DFT results

Sr$_{2}$Ir$_{2}$Sn (010) (space group C2/c), t$_{film}$ = 9.1 Å
functional: DFT (r2SCAN)
surface energy per unit area: 1.05 J/m^2

α-VIr (space group Cmmm), (100) surface, 8.6 Å film
functional: DFT (PBEsol)
surface energy per unit area: 3.54 J/m^2

Au (space group Fm-3m), (11-20) surface, 10.3 Å film
functional: PET-OMat-S (machine-learned potential)
surface energy per unit area: 0.85 J/m^2
measured: Au (Fm-3m): mean surface energy 1.39 J/m² (at the melting point)

lanthanum scandium oxide (11-20) (space group P-6m2), t$_{film}$ = 17.8 Å
functional: DFT (r2SCAN)
surface energy per unit area: 1.71 J/m^2

Ra$_{2}$PbTeO$_{6}$ (110) (space group Fm-3m), t$_{film}$ = 12.3 Å
functional: r2SCAN+rVV10
surface energy per unit area: 0.83 J/m^2

CaZnAs (010) (space group C2/m), t$_{film}$ = 8.4 Å
functional: DFT (PBEsol)
surface energy per unit area: 0.72 J/m^2

Cs2CaCl2I2 (space group I4/mmm), (100) surface, 13.5 Å film
functional: DFT (r2SCAN)
surface energy per unit area: 0.21 J/m^2

RuSn2 (space group I4/mcm), (100) surface, 6.4 Å film
functional: DFT (PBEsol)
surface energy per unit area: 1.12 J/m^2

Cd$_{6}$SSe$_{4}$Te (100) (space group C2), t$_{film}$ = 12.9 Å
functional: PET-MAD-S 1.6 (machine-learned potential)
surface energy per unit area: 0.36 J/m^2

Zr$_{2}$Co$_{2}$Sn (110) (space group Cmmm), t$_{film}$ = 14.9 Å
functional: DFT (LDA)
remark: doubtful: it includes the strain energy of another functional's geometry
surface energy per unit area: 2.01 J/m^2

TiNi$_{5}$ (010) (space group Cmmm), t$_{film}$ = 15.8 Å
functional: DFT (PBEsol)
surface energy per unit area: 2.42 J/m^2

Au$_{2}$ZnAl$_{2}$ (100) (space group Pmmn), t$_{film}$ = 10.7 Å
functional: r2SCAN+rVV10+SOC
remark: doubtful: it includes the strain energy of another functional's geometry
surface energy per unit area: 1.34 J/m^2

TiNbCAs (11-20) (space group P-3m1), t$_{film}$ = 6.5 Å
functional: PET-MAD-S 1.6 (machine-learned potential)
surface energy per unit area: 2.38 J/m^2

NbPdGa (110) (space group I4mm), t$_{film}$ = 10.2 Å
functional: TM
remark: doubtful: it includes the strain energy of another functional's geometry
surface energy per unit area: 2.18 J/m^2

CaMgAu$_{2}$ (11-20) (space group R-3m), t$_{film}$ = 11.6 Å
functional: BLYP
remark: doubtful: it includes the strain energy of another functional's geometry
surface energy per unit area: 0.73 J/m^2

Ca6IrAg5 (space group Cmmm), (010) surface, 7.6 Å film
functional: DFT (PBEsol)
surface energy per unit area: 0.66 J/m^2